Computed values

Compound & Case & Functional & off-centre shift of carbon relative to the lattice site [angstrom] \\
\hline
baddeleyite-type hafnia & C_O, O_3c site, defect charge +4, C relaxed to an interstitial-like position next to the vacated site & DFT (r2SCAN) & 1.16 \\